* rutile-type RuO2: r2SCAN+D3 lattice parameter along the a axis 4.486 Å, c lattice constant 3.106 Å [expt.: a = 4.51, c = 3.11 Å (tetragonal)]
* coulsonite (FeV2O4): LAK lattice parameter along the a axis 8.476 Å [expt.: a = 8.47 Å (spinel)]